With r2SCAN+rVV10, we obtain for H2 adsorbed on a full inhibitor layer of dichlorodimethylsilane (bound by SiMe2Cl2 + H* → SiC2H6Cl* + HCl; 2.8 per nm²) on amorphous SiO₂ with 4.1 OH per 100 Å² of surface (1.45 nm² cell) (remark: one patch of a glass that a learned potential made; the slab has a lower form) a minimum H(molecule)–Cl(surface) distance of 3.00 Å and a q_Bader of the adsorbed molecule of 0.00 e.